[LAK ΔSCF on r2SCAN geometries] amorphous InGaZnO4 of low density (5.24 g/cm³), Ga atom (neighbours O at 1.83, 1.85 and 1.90 Å; H at 1.60 Å; nearest metal Zn at 3.13 Å; 1.6 Å from the defect) at an O vacancy holding one H (charge +1; as H on metal; the missing O was bonded to 2 In, 1 Ga and 1 Zn; nearest metals Ga at 1.8 Å, Zn at 2.0 Å, In at 2.5 Å, In at 3.1 Å and In at 3.7 Å) (remark: not checked against measurements; a learned potential made the glass; without the cell's charged background, about 0.2 eV higher per unit of positive charge): core-level Ga 2p binding-energy shift (relative to its element's mean in the defect-free film) = -0.18 eV
[PBEsol ΔSCF on r2SCAN geometries] gallium monoarsenide, Vac_{As}–N_{As} pair, charge +1, atom: Ga with 1 N at 1.97 Å and 2 As at 2.45 Å, 2.0 Å from the defect (remark: such values missed their lab check, which had only other elements; one k-point can split like atoms by about 0.3 eV; less sure, as charge may have moved towards the hole): core-level Ga 2p binding-energy shift (relative to the perfect crystal) = 0.93 eV
[LAK ΔSCF on r2SCAN geometries] amorphous phase of In-Ga-Zn-O with 1:3:2 cation stoichiometry, Ga atom (neighbours O at 1.83, 1.83 and 1.84 Å; H at 1.68 Å; nearest metal Ga at 2.93 Å; 1.68 Å from the defect) at an O vacancy holding one H (charge -1; as H on metal; the missing O was bonded to 1 In and 2 Ga; nearest metals Ga at 1.8 Å, Ga at 2.0 Å, Ga at 2.8 Å, In at 3.0 Å and Zn at 3.3 Å) (remark: not checked against measurements; a learned potential made the glass; metals trap two of the electrons, and in HSE06 such forms are almost never as stable as charge +1; includes a lasting rearrangement of the glass; without the cell's charged background, about 0.2 eV higher per unit of positive charge): core-level Ga 2p binding-energy shift (relative to its element's mean in the defect-free film) = 0.10 eV
[HSE06 ΔSCF on r2SCAN geometries] amorphous Ga-Zn oxide (Ga:Zn = 1:5), Ga atom (with a share of the trapped electrons; neighbours O at 1.90, 1.93 and 1.97 Å; nearest metal Zn at 2.41 Å; 2.93 Å from the defect) at an O vacancy holding one H (charge -1; as H on metal; the missing O was bonded to 1 Ga and 2 Zn; nearest metals Zn at 1.8 Å, Zn at 2.1 Å, Zn at 2.7 Å, Zn at 2.7 Å and Ga at 2.9 Å) (remark: not checked against measurements; a learned potential made the glass; metals trap two of the electrons, and in HSE06 such forms are almost never as stable as charge +1; without the cell's charged background, about 0.2 eV higher per unit of positive charge): core-level Ga 2p binding-energy shift (relative to its element's mean in the defect-free film) = -0.43 eV
[r2SCAN ΔSCF] a-GaZnO (Ga:Zn = 5:1), Ga atom (neighbours O at 1.86, 1.87 and 1.88 Å; H at 1.55 Å; nearest metal Ga at 2.81 Å; 1.55 Å from the defect) at an O vacancy holding one H (charge +1; as H on metal; the missing O was bonded to 3 Ga; nearest metals Ga at 2.0 Å, Ga at 2.4 Å, Ga at 2.5 Å, Ga at 3.1 Å and Zn at 3.5 Å) (remark: not checked against measurements; a learned potential made the glass; without the cell's charged background, about 0.2 eV higher per unit of positive charge): core-level Ga 2p binding-energy shift (relative to its element's mean in the defect-free film) = -0.13 eV
[LAK ΔSCF on r2SCAN geometries] a-GaZnO (Ga:Zn = 2:1), nearest metal to an H on metal at an O vacancy holding two H (charge 0) (remark: not checked against measurements; a learned potential made the glass): core-level Ga 2p binding-energy shift (relative to its element's mean in the defect-free film, mean over 4 sites where that is Ga) = 0.17 eV, core-level Ga 2p binding-energy shift (relative to its element's mean in the defect-free film, lowest of 4 sites where that is Ga) = 0.07 eV, core-level Ga 2p binding-energy shift (relative to its element's mean in the defect-free film, highest of 4 sites where that is Ga) = 0.37 eV, scatter (1σ) of the core-level Ga 2p binding-energy shift (over 4 sites where that is Ga) = 0.14 eV
[HSE06 ΔSCF on r2SCAN geometries] a-InGaO (In:Ga = 1:5), Ga atom (neighbours O at 1.89, 1.90, 1.96, 1.97 and 2.05 Å; nearest metal Ga at 2.89 Å), pristine structure from quench run 1 (remark: not checked against measurements; a learned potential made the glass): core-level Ga 2p binding-energy shift (relative to its element's mean in the defect-free film) = -0.03 eV
[PBEsol ΔSCF on r2SCAN geometries] wurtzite GaN [P63mc], Mg on Ga's site next to a vacancy of N, charge +2, atom: Ga with 3 N at 1.87 Å, 2.3 Å from the defect (remark: such values missed their lab check, which had only other elements): core-level Ga 2p binding-energy shift (relative to the perfect crystal) = 1.59 eV
[HSE06 ΔSCF on r2SCAN geometries] a-InGaO (In:Ga = 1:2), Ga atom (neighbours O at 1.88, 1.94, 1.94, 1.97 and 1.98 Å; nearest metal In at 3.01 Å; 3.2 Å from the defect) at interstitial H (charge +1; as a hydroxyl; nearest metals Ga at 2.3 Å, In at 2.5 Å, Ga at 2.7 Å, Ga at 2.8 Å and In at 3.1 Å) (remark: not checked against measurements; a learned potential made the glass; without the cell's charged background, about 0.2 eV higher per unit of positive charge): core-level Ga 2p binding-energy shift (relative to its element's mean in the defect-free film) = -0.12 eV
[LAK ΔSCF on r2SCAN geometries] amorphous phase of In-Ga-Zn-O with 1:2:1 cation stoichiometry, Ga atom (with a share of the trapped electrons; neighbours O at 1.86, 1.90 and 1.91 Å; nearest metal In at 2.60 Å; 3.02 Å from the defect) at an O vacancy holding one H (charge -1; as H on metal; the missing O was bonded to 1 In, 1 Ga and 1 Zn; nearest metals Ga at 1.7 Å, In at 2.1 Å, Zn at 2.5 Å, Ga at 2.9 Å and Ga at 3.1 Å) (remark: not checked against measurements; a learned potential made the glass; it may ionize in a larger cell; metals trap two of the electrons, and in HSE06 such forms are almost never as stable as charge +1; without the cell's charged background, about 0.2 eV higher per unit of positive charge): core-level Ga 2p binding-energy shift (relative to its element's mean in the defect-free film) = -1.17 eV
[HSE06 ΔSCF on r2SCAN geometries] beta-gallia [C2/m], Hᵢ–Vac_{O} pair, charge +1, on the O site with 3 Ga at 1.84 to 1.94 Å, atom: Ga with 1 H at 1.62 Å and 3 O at 1.84 to 1.86 Å, 1.6 Å from the defect (remark: such values missed their lab check, which had only other elements; the H fills the vacancy): core-level Ga 2p binding-energy shift (relative to the same site in the perfect crystal) = 0.44 eV, core-level Ga 2p binding-energy shift (relative to the mean over Ga's sites in the perfect crystal) = 0.48 eV
[HSE06 ΔSCF on r2SCAN geometries] amorphous phase of In-Ga-Zn-O with 1:3:6 cation stoichiometry, Ga atom (with a share of the trapped electrons; neighbours O at 1.80, 1.81 and 1.83 Å; nearest metal Zn at 3.08 Å; 2.48 Å from the defect) at an O vacancy (charge 0; the missing O was bonded to 1 Ga and 3 Zn; nearest metals Zn at 1.4 Å, Zn at 1.6 Å, Zn at 2.0 Å, Ga at 2.5 Å and Zn at 2.9 Å) (remark: not checked against measurements; a learned potential made the glass): core-level Ga 2p binding-energy shift (relative to its element's mean in the defect-free film) = 0.78 eV
[r2SCAN ΔSCF] diamond cubic Si [Fd-3m], Ga on Si's site next to Se on Si's site, charge +1, atom: Ga with 3 Si at 2.37 Å and 1 Se at 2.65 Å, part of the defect (remark: such values missed their lab check, which had only other elements; one k-point can split like atoms by about 0.3 eV): core-level Ga 2p binding-energy shift (relative to Ga on Si's site at charge -1) = 1.33 eV, initial-state part of the Ga 2p shift (relative to Ga on Si's site at charge -1) = 1.17 eV, final-state (screening) part of the Ga 2p shift (relative to Ga on Si's site at charge -1) = 0.16 eV
[LAK ΔSCF on r2SCAN geometries] amorphous In-Ga-Zn oxide (In:Ga:Zn = 2:2:1), metal with a share of the trapped electrons at interstitial H (charge -1; with two electrons trapped on metals) (remark: not checked against measurements; a learned potential made the glass; without the cell's charged background, about 0.2 eV higher per unit of positive charge; some sites may ionize in a larger cell; some sites aren't minima in HSE06; some sites include a lasting rearrangement of the glass; most sites are probably less stable than at charge +1): core-level Ga 2p binding-energy shift (relative to its element's mean in the defect-free film, mean over 10 sites where that is Ga) = -0.61 eV, core-level Ga 2p binding-energy shift (relative to its element's mean in the defect-free film, lowest of 10 sites where that is Ga) = -0.86 eV, core-level Ga 2p binding-energy shift (relative to its element's mean in the defect-free film, highest of 10 sites where that is Ga) = -0.45 eV, core-level In 3d binding-energy shift (relative to its element's mean in the defect-free film, mean over 39 sites where that is In) = -0.41 eV, core-level In 3d binding-energy shift (relative to its element's mean in the defect-free film, lowest of 39 sites where that is In) = -0.94 eV, core-level In 3d binding-energy shift (relative to its element's mean in the defect-free film, highest of 39 sites where that is In) = 0.05 eV
[PBEsol ΔSCF on HSE06 geometries] GaN with SiO₂ films on its polar faces, Ga atom (bonded to 1 H at 1.88 Å and 4 N at 1.97 to 2.00 Å; bonded to the added H; 4.0 Å into the GaN from the interface at the N face (000-1) of GaN) at interstitial H (charge -1; 4.6 Å into the GaN from the interface at the N face (000-1) of GaN) in a stack (remark: atoms' shifts narrowly missed their lab check; one small model of the interface): core-level Ga 2p binding-energy shift (relative to the mean line inside the GaN without the defect) = -0.58 eV, initial-state part of the Ga 2p shift (relative to the mean line inside the GaN without the defect) = -0.59 eV, final-state (screening) part of the Ga 2p shift (relative to the mean line inside the GaN without the defect) = 0.01 eV
[r2SCAN ΔSCF] amorphous phase of In-Ga-Zn-O with 1:1:2 cation stoichiometry, Ga atom (with a share of the trapped electrons; neighbours O at 1.87, 1.87, 2.16 and 2.34 Å; nearest metal Ga at 2.68 Å; 1.59 Å from the defect) at an O vacancy (charge 0; the missing O was bonded to 2 Ga and 1 Zn; nearest metals Ga at 1.6 Å, Ga at 1.6 Å, Zn at 2.4 Å, Zn at 3.2 Å and Zn at 3.6 Å) (remark: not checked against measurements; a learned potential made the glass): core-level Ga 2p binding-energy shift (relative to its element's mean in the defect-free film) = -0.15 eV
[r2SCAN ΔSCF on HSE06 geometries] cation-terminated In₀.₅Ga₀.₅As(001)/Al₂O₃ heterostructure, Ga atom (bonded to 1 H at 1.55 Å, 1 O at 1.91 Å and 2 As at 2.46 to 2.58 Å; 0.5 Å into the In0.5Ga0.5As from the interface) in a stack (remark: atoms' shifts narrowly missed their lab check; one small model of the interface; the alloy is an ordered stand-in): core-level Ga 2p binding-energy shift (relative to the mean line inside the In0.5Ga0.5As) = 0.01 eV
[r2SCAN ΔSCF] a-InGaO (In:Ga = 3:1), Ga atom (neighbours O at 1.82, 1.87, 2.06 and 2.34 Å; H at 1.55 Å; nearest metal Ga at 2.87 Å; 1.55 Å from the defect) at an O vacancy holding two H (charge 0; as two H on metals; the missing O was bonded to 1 In and 2 Ga; nearest metals Ga at 1.9 Å, Ga at 2.0 Å, In at 2.3 Å, In at 3.2 Å and Ga at 3.2 Å) (remark: not checked against measurements; a learned potential made the glass): core-level Ga 2p binding-energy shift (relative to its element's mean in the defect-free film) = 0.03 eV
[HSE06 ΔSCF] Al₀.₂₅Ga₀.₇₅N/GaN(0001) with the Al₀.₂₅Ga₀.₇₅N coherently strained to the substrate, Ga atom (bonded to 3 N at 1.96 to 2.00 Å; 1.9 Å from the defect's centre; 1.6 Å into the GaN from the interface at the N face (000-1) of GaN) at an N vacancy (charge 0; spin moment 1 μB; 0.9 Å into the GaN from the interface at the N face (000-1) of GaN) in a stack (remark: atoms' shifts narrowly missed their lab check; one small model of the interface; the alloy is an ordered stand-in; the mean of any spin-split line): core-level Ga 2p binding-energy shift (relative to the mean line inside the GaN without the defect) = -0.29 eV
[r2SCAN ΔSCF on HSE06 geometries] amorphous HfO2 on amorphous InGa3Zn2O8, Ga atom (bonded to 4 O at 1.84 to 1.87 Å; 3.9 Å into the amorphous InGa3Zn2O8 from the interface) in a stack (remark: atoms' shifts narrowly missed their lab check; one small model of the interface): core-level Ga 2p binding-energy shift (relative to the mean line inside the amorphous InGa3Zn2O8) = -0.44 eV
[r2SCAN ΔSCF] CuAu-I ordered In₀.₅Ga₀.₅As [P4̄m2], Sn_{In} center, In and Ga in alternate (001) planes (the real alloy is mostly random), charge +1, atom: Ga with 4 As at 2.47 to 2.52 Å, 4.2 Å from the defect (remark: such values missed their lab check, which had only other elements; one k-point can split like atoms by about 0.3 eV): core-level Ga 2p binding-energy shift (relative to the perfect crystal) = 0.25 eV, initial-state part of the Ga 2p shift (relative to the perfect crystal) = 0.25 eV, final-state (screening) part of the Ga 2p shift (relative to the perfect crystal) = 0.00 eV